CaMgSn2O6 (C2/m), superlattice, 2/2 stacking; hybrid DFT (HSE06); mean bond length at the Ca site for 8-fold coordination: 2.456 Å; mean bond length at the Mg site for 8-fold coordination: 2.368 Å